Calculated properties

DFT (r2SCAN) run on vacant O site near the interface of orthorhombic-phase HfO2(100) on amorphous SiO2, 3.0 Å into the orthorhombic HfO2 from interface 2, at a site bonded to 4 Hf (remark: one site in one model; a metastable level in HSE06; the same calculation in HSE06 missed its lab check) finished: E(+1/0) − Ev, orthorhombic HfO2 = 3.27 eV, E(0/-1) − Ev, orthorhombic HfO2 = 4.51 eV, E(-1/-2) − Ev, orthorhombic HfO2 = 4.27 eV